Simulation summary

Formula; System; Method; Remark; log10 of the reaction rate per free site (s⁻¹) from the gas phase at 1 Torr and 100 °C; log10 of the reaction rate per free site (s⁻¹) from the gas phase at 1 Torr and 200 °C; log10 of the reaction rate per free site (s⁻¹) from the gas phase at 1 Torr and 300 °C; log10 of the reaction rate per free site (s⁻¹) from the gas phase at 1 Torr and 400 °C; log10 k for the surface reaction of the adsorbed reactant (k in s⁻¹, 100 °C); log10 k for the surface reaction of the adsorbed reactant (k in s⁻¹, 200 °C)
non-crystalline SiO2 bearing 4.1 surface OH groups per nm²; "reaction (O)2SiH(NMe2)* + H2O → (O)2SiH(OH)* + HNMe2 (co-reactant's ligand exchange; following O-H* + SiH(NMe2)3 → O-SiH(NMe2)2* + HNMe2 and then O-H* + O-SiH(NMe2)2* → (O)2SiH(NMe2)* + HNMe2; the grafted Si is bonded to two O of the surface), cell area 1.45 nm²"; transition-state theory on HSE06-D3(BJ)//r²SCAN+rVV10 with a ωB97M-V cluster correction; "r2SCAN+rVV10 missed its lab check on barriers; one patch of a glass that a learned potential made"; -2.5; -1.7; -1.2; -0.8; 2.2; 4.3